Simulation summary

r2SCAN+rVV10 run on PbPdBr6 (space group R-3) finished: magnetic moment = 0.0 μB/atom
r2SCAN+rVV10 run on K1 Li1 Sc2 Se4 (space group Cmcm) finished: magnetic moment = 0.0 μB/atom
r²SCAN run on Ba1 Bi1 Ca1 O6 Sc1 (space group F-43m) finished: magnetic moment = 0.0 μB/atom
optB86b-vdW run on Cl1 Pa1 Se2 (space group Pm) finished: magnetic moment = 0.0 μB/atom
r2SCAN+rVV10 run on La1 Na2 P3 Zn2 (space group I4/mmm) finished: magnetic moment = 0.0 μB/atom
r²SCAN run on normal spinel Mg2TiO4 finished: magnetic moment = 0.0 μB/atom
r²SCAN run on Co1 Se2 Zn1 (space group P-4m2) finished: magnetic moment = 0.0 μB/atom
r2SCAN+rVV10 run on B2 TiZn (space group Pm-3m) finished: magnetic moment = 0.0 μB/atom
r2SCAN+U run on F1 O1 V1 (space group P42/m) finished: magnetic moment = 0.7 μB/atom
r2SCAN+rVV10 run on Rb4OI2 (space group I4/mmm) finished: magnetic moment = 0.0 μB/atom
r²SCAN run on Mg3Cd5 (space group I4/mmm) finished: magnetic moment = 0.0 μB/atom
r²SCAN run on Ga1 H6 Li1 Mg1 (space group C2) finished: magnetic moment = 0.0 μB/atom
GGA-PBE run on LiCaGa2Ge2 (space group P-3m1) finished: magnetic moment = 0.0 μB/atom
r²SCAN run on Heusler Ru2TiSn finished: magnetic moment = 0.0 μB/atom
r²SCAN run on Ag1 Ba1 Sn1 (space group P-6m2) finished: magnetic moment = 0.0 μB/atom
r2SCAN+D4 run on Ag1 Bi1 S2 (space group Pnnm) finished: magnetic moment = 0.0 μB/atom
r2SCAN+U run on Sr4Mn3O9 (space group P-6) finished: magnetic moment = 0.0 μB/atom
GGA-PBE run on Al2 K2 O7 Sb2 (space group P-3m1) finished: magnetic moment = 0.0 μB/atom
r²SCAN run on B6 Hf1 (space group Pm-3m) finished: magnetic moment = 0.0 μB/atom
r²SCAN run on Ca1 In2 Yb1 Zn2 (space group P-3m1) finished: magnetic moment = 0.0 μB/atom
r²SCAN run on Al1 Cr1 O7 V1 (space group P1) finished: magnetic moment = 0.0 μB/atom
GGA-PBE run on Ho4 Tl3 (space group I-43d) (remark: 4f moments left out) finished: magnetic moment = 0.0 μB/atom
r²SCAN run on Pb2 Pd1 Tl5 (space group I4/m) finished: magnetic moment = 0.0 μB/atom
r²SCAN run on F4 K1 Tl1 (space group P21/m) finished: magnetic moment = 0.0 μB/atom